{"compound": "Al6N8SiZn", "space_group": "Pm, no. 6", "method": "PBEsol", "V/N [Å³ per atom]": 10.4}